DFT results

With optB88-vdW, we obtain for Zr2Se (Cmcm) a N(E) within ~0.4 eV of E_F of 0.612 states/eV per atom.
Calculations on Ca2Pd2Zn (C2/m) with DFT (r2SCAN) yield a N(E) within ~0.4 eV of E_F of 0.388 states/eV per atom.